Compound  Symmetry  Case  Functional  Remark  Result
monoclinic Ni₃Si₄ (010)  C2/m, No. 12  9.0 Å thin film  r2SCAN  -  surface energy 1.81 J/m2
tetragonal Gd₂Mo₃O₁₂  P4̄2₁m, No. 113  Cl atom occupying an O lattice site (site 3 of 4), 1/24 substitution  MS1  doubtful  theoretical widest gap near the Fermi level 2.420 eV; theoretical gap between filled and empty levels 1.237 eV
tetragonal ordered Sn₀.₅Ge₀.₂₅Si₀.₂₅ (110)  I4̄2d, No. 122  8.6 Å thick hydrogen-passivated film  HISS  -  theoretical smallest direct gap 1.926 eV
MgPd2Cu  I4/mmm  Au substituting for Pd (site 1 of 2), 1 in 16  BEEF-vdW  doubtful: it includes the strain energy of another functional's geometry  substitution energy 0.34 eV
monoclinic AlVO₄ (001)  C2/m, No. 12  12.1 Å thin film  HSE06  -  ionization potential 8.15 eV
NbInS₂  -  (112̄0)-oriented film, about 8 Å thick, with antimony in place of the outermost niobium  r2SCAN  doubtful  work function 4.66 eV
hexagonal CaYPt₄Sn₂ (112̄0)  P6̄m2, No. 187  9.0 Å thin film  PBEsol  doubtful  density of states within about 0.2 eV of the Fermi level 0.473 states/eV per atom
monoclinic CaGe₂O₅  -  Mg atom occupying a Ge lattice site (4-fold site), Mg doping level: 25%  r²SCAN+D3(BJ)-ATM  -  net spin moment of the cell 2 μB; largest spin moment on one atom 0.573 μB
triclinic ordered In₀.₆₂₅Ga₀.₃₇₅Se₀.₅S₀.₅  P1, No. 1  Sb atom occupying a Se lattice site (site 2 of 4), 1/8 substitution  r²SCAN+D3(BJ)  doubtful: the moment doesn't fit the electron count, so bands are partly filled on this k-mesh  net spin moment of the cell 0.790 μB; largest spin moment on one atom 0.126 μB
Mg6ZnAl  C2/m  neutral Mg vacancy (next to 2 Al, 8 Mg and 2 Zn), 32-atom cell, from the pure elements  SCAN  doubtful: it includes the strain energy of another functional's geometry  formation energy 0.80 eV
monoclinic CaY₃Bi₄ (010)  P2/c, No. 13  8.8 Å thin film  PBEsol  -  surface energy 0.78 J/m2
hexagonal Ba₆Zn₆Ge₃SnSi₂  P6̄2m, No. 189  -  PET-MAD-S 1.6 (machine-learned potential)  -  volume 27.9 Å³/atom
orthorhombic Cu₂CdHfS₄  Fmm2, No. 42  -  HSE06  -  electron effective mass 0.69 m_e
NaCl-type SrO  -  Ti atom occupying a Sr lattice site, 1/16 substitution  PBEsol  doubtful  net spin moment of the cell 1.78 μB; largest spin moment on one atom 1.075 μB
trigonal Ge₅Si  P31m, No. 157  Ga atom occupying a Si lattice site, 1/6 substitution  r2SCAN  -  theoretical gap between filled and empty levels 0.000 eV
Ag5Cu4  P-3m1  (10-10) surface, 9.6 Å film  HSE06  doubtful: it includes the strain energy of another functional's geometry  surface energy 0.89 J/m2